compound	space group	case	theory	remark	net spin moment of the cell [μB]	largest spin moment on one atom [μB]
LiLa2AuO2Te2	P-4m2	neutral Au-on-Te antisite, 32-atom cell	mTASK	doubtful	0.333	0.025